Calculated properties

With PBE0-D3(BJ)/SMD//B3LYP-D4, we obtain for the Si–Ge oxidation reaction between HO₂⁻ and the SiF₃–Ge(SiH₃)₃ molecular cluster model of SiGe in aqueous solution (microsolvated by 3 additional H2O, c(etchant) = 1 mol/L, oxidation in multiple steps) (remark: this method missed its lab check; no saddle was found, so a constrained structure stands in for it) a Gibbs energy of the first transition state relative to the separated reactants (Si-O forms, 25 °C) of 23.7 kJ/mol. Calculations on an additional O atom in a-Ti₃₅Si₂₂N₄₃ (cell average, θ = 1/2 at the most stable site, in equilibrium with ideal-gas triplet O₂) with PBEsol on rescaled r2SCAN geometries (remark: not checked against measurements; a most stable site has a host atom moved to another place, and a lower one may have been missed; a site's energy may be too low, if the glass itself settled; a cell of the glass isn't fully settled; a learned potential made the glass) yield a log10 of the gas pressure in bar (25 °C) of -135.1, a log10 of the gas pressure in bar (100 °C) of -106.0 and a log10 of the gas pressure in bar (400 °C) of -54.6. With PBEsol on r2SCAN geometries, we obtain for N on C's site (2.1 Å into the electrode from the electrode's outer plane; nearest its centre are N at 0.0 Å, Ti at 2.0 Å and Ti at 2.0 Å) in a stack of monoclinic HfO2(001) between Ti3AlC(001) electrodes (remark: atoms' shifts narrowly missed their lab check; one small model of the interface; the stack's own moments are left out) an initial-state Ti 2p binding-energy shift caused by the defect (mean over 4 atoms 2.0 Å from the defect's centre) of 0.11 eV, an initial-state Ti 2p binding-energy shift caused by the defect (one atom 2.1 Å from the defect's centre, the lower in value of 2 sorts there) of -0.04 eV, an initial-state Ti 2p binding-energy shift caused by the defect (one atom 2.1 Å from the defect's centre, the higher in value of 2 sorts there) of 0.07 eV, an initial-state Al 2p binding-energy shift caused by the defect (one atom 3.4 Å from the defect's centre) of -0.01 eV, an initial-state Al 2p binding-energy shift caused by the defect (mean over 3 atoms 3.5 Å from the defect's centre) of 0.02 eV and an initial-state Al 2p binding-energy shift caused by the defect (mean over 4 atoms 3.6 Å from the defect's centre) of 0.01 eV. Calculations on the reaction Al* + 3 F* + 3 CH3SH(g) → Al vacancy + Al(SCH3)3(g) + 3 HF(g) at a top Al atom (originally bonded to 3 F and 3 O) on fluorinated alpha-Al₂O₃(0001), 10.2 F/nm² (1.37 nm² supercell with the surface rebuilt) with RPBE//r2SCAN+rVV10 (remark: r2SCAN+rVV10 missed its lab check on which materials etch; the surface has many rebuilt forms, and lower ones may exist) yield an overall reaction energy per atom removed of 5.00 eV.